1. Pd3Sn [Pmmn]: mBEEF mean density of states in a window of roughly ±0.4 eV centred on EF 0.397 states/eV per atom
2. Hf2GaB [R3m]: r2SCAN meta-GGA crystallographic density Dx 10.38 g/cm3, ⟨dNN⟩ 2.495 Å, a-axis lattice constant 3.375 Å, length of lattice vector c 21.28 Å, mean separation ⟨d⟩ between boron and its 6 closest neighbors 2.336 Å
3. LiRuNiGa [F-43m]: vdW-DF2 mean density of states in a window of roughly ±0.4 eV centred on EF 0.900 states/eV per atom
4. Sb2S2Te, nanosheet, parallel-stacked bilayer, S on top of Te: HSE12s calculated lowest direct bandgap 1.472 eV
5. Ni2CuSn [Amm2]: SOGGA (remark: doubtful: it includes the strain energy of another functional's geometry) E_form -0.20 eV per atom
6. Sr2MgZnN [P4/mmm]: PET-MAD-S 1.6 (machine-learned potential) K0 45 GPa
7. Zn2VSe2S2 [P-4], superlattice with 2/2 periodicity: DFT (PBEsol) mean density of states in a window of roughly ±0.4 eV centred on EF 0.318 states/eV per atom, electron spin polarization in an energy window around EF 89.93 %, maximum spin magnetic moment on a single atom 1.051 μB
8. InAl2PSb2 [Imm2]: PBEsol+D3(BJ) (remark: doubtful: it includes the strain energy of another functional's geometry) E_form -0.11 eV per atom
9. PdPt2NiGe2 [P3m1]: MS2 mean density of states in a window of roughly ±0.4 eV centred on EF 0.346 states/eV per atom
10. NiGe2 [Pnnm]: DFT-LDA mean density of states in a window of roughly ±0.4 eV centred on EF 0.394 states/eV per atom
11. ScIr2Ge [I4/mmm]: DFT (PBEsol) E_form -0.68 eV per atom
12. Bi2VSbO8 [I-4], superlattice with 1/1 periodicity: WC CBM effective mass 1.87 m₀
13. NiPtSi [P4/nmm]: PET-OMat-S (machine-learned potential) K0 209 GPa
14. K2Ga2O2TeS [Pmm2], superlattice with 2/2 periodicity: r2SCAN meta-GGA crystallographic density Dx 3.689 g/cm3, ⟨dNN⟩ 2.235 Å, a-axis lattice constant 3.349 Å, unit-cell edge length b 3.995 Å, length of lattice vector c 27.55 Å, mean separation ⟨d⟩ between tellurium and its 2 closest neighbors 2.647 Å
15. TiCu5 [Cmmm]: EAM (force field) (remark: doubtful: it relaxed to a cell whose proportions differ from the given one's by over 8%) K0 63 GPa
16. Ca2Pd4SnGeSi2 [P4mm], superlattice with 2/2 periodicity: HSE06 hybrid DFT calculated energy band gap 0.00 eV